First-principles data

| crystal | space group | theory | remark | result |
|---|---|---|---|---|
| CsLuO2 | R-3m | PBEsol | - | hole mass (harmonic mean over directions) 1.056 m_e; shear modulus (Hill average) 52.08 GPa; Young's modulus (Hill average) 131.4 GPa; elastic constant C11 202.4 GPa; elastic constant C12 54.21 GPa |
| As2La3P | #164 | HSE06 | - | bulk modulus 72 GPa |
| BGaIn4P6 | #21 | PBEsol | - | lowest optical phonon at the zone centre (negative if imaginary) 60.51 cm⁻¹; mean lattice thermal conductivity at 300 K 16.60 W/(m K); mean lattice thermal conductivity at 300 K with a single isotope of each element 16.71 W/(m K) |
| O3ScV | #161 | PBEsol+SOC | - | density of states within about 0.4 eV of the Fermi level 0.492 states/eV per atom; largest spin moment on one atom 1.783 μB; largest orbital moment on one atom, in size 0.043 μB |
| CsInS2 | I4/mcm | PBEsol | - | volume 29.1 Å³/atom |
| AlInLi2S4 | #121 | mBEEF | - | calculated band gap 2.99 eV |
| Ru3W | #25 | HISS+SOC | doubtful: it includes the strain energy of another functional's geometry | energy relative to the P63/mmc structure 75.00 meV/atom |
| Au2InPt | #139 | r2SCAN | - | formation energy -0.21 eV/atom |
| CLiNO | #148 | HSE06 | - | calculated smallest direct gap 6.488 eV |
| C3NNb4 | #42 | PBEsol | - | longitudinal speed of sound in a polycrystal 7.954 km/s; transverse speed of sound in a polycrystal 4.352 km/s; elastic Debye temperature 646.8 K |
| stannite-type CoCu2GeSe4 | - | HSE12 | - | calculated band gap 1.38 eV |
| LaCr2SiGeC | P4mm | MACE-MPA-0 (machine-learned potential) | - | highest zone-centre vibration of the computed cell 511.6 cm⁻¹ |